LaTaSbO6 [P312, trigonal]
functional: vdW-DF-C09
remark: doubtful: it includes the strain energy of another functional's geometry
formation energy: -2.61 eV per atom

MoTi2SSe5 [P3m1, trigonal]
functional: LDA
remark: doubtful: it includes the strain energy of another functional's geometry
formation energy: -1.02 eV per atom

Cu2In3Sn2 [C2/m]
functional: r2SCAN
formation energy: 0.09 eV per atom

In2Al2NP3 [Pmm2, orthorhombic]
functional: PET-OMat-S (machine-learned potential)
formation energy: -0.40 eV per atom

Cs3K3As2 [R-3m]
functional: PBEsol
formation energy: -0.16 eV per atom

SnB2Te4 [I422, tetragonal]
functional: PET-OMat-S (machine-learned potential)
formation energy: 0.17 eV per atom

Mo2S2SeTe, sheet
functional: PBEsol
formation energy: -0.71 eV per atom

NbMo5N3 [P3m1]
functional: LDA
remark: doubtful: it includes the strain energy of another functional's geometry
formation energy: -0.75 eV per atom

VNi2Se6 [C2/m, monoclinic]
functional: HSE06
remark: doubtful: it includes the strain energy of another functional's geometry
formation energy: -0.49 eV per atom

Sc2TeS [R-3m, rhombohedral]
functional: PBEsol
formation energy: -1.62 eV per atom

Pd8CoCuIn6 [I4/mmm, tetragonal]
functional: SOGGA
remark: doubtful: it includes the strain energy of another functional's geometry
formation energy: -0.39 eV per atom

Pt8Sn [I4/mmm, tetragonal]
functional: PET-OMat-S (machine-learned potential)
formation energy: -0.16 eV per atom

HgZn2Te3 [Imm2, orthorhombic]
functional: PET-OMAD-S (machine-learned potential)
formation energy: -0.31 eV per atom

Sn2W2S3Se5 [P3m1, trigonal]
functional: LAK
remark: doubtful: it includes the strain energy of another functional's geometry
formation energy: -0.26 eV per atom

Sn2GeZnSe4 [Pm, monoclinic]
functional: HSE06
remark: doubtful: it includes the strain energy of another functional's geometry
formation energy: -0.42 eV per atom

Mn2Ni3Zn [P-3m1, trigonal]
functional: PBEsol
formation energy: -0.08 eV per atom

RuNiCoGa [F-43m, cubic]
functional: MACE-MPA-0 (machine-learned potential)
formation energy: -0.04 eV per atom

CaLa2O4 [Cmcm]
functional: HSE06
formation energy: -3.27 eV per atom

Ga2GeTe [Aem2]
functional: r2SCAN
formation energy: -0.22 eV per atom

Ca4Sn3O10 [I4/mmm, tetragonal]
functional: r2SCAN
formation energy: -2.47 eV per atom

Zr6NiBi2 [P-62m, hexagonal]
functional: LDA
formation energy: -0.44 eV per atom

TaSiGe [P3112, trigonal]
functional: PET-OMat-S (machine-learned potential)
formation energy: -0.32 eV per atom

Ti4AuAsC2 [P-6m2]
functional: PBEsol
formation energy: -0.84 eV per atom

NbV5C4 [P4/m, tetragonal]
functional: PBEsol
formation energy: -0.34 eV per atom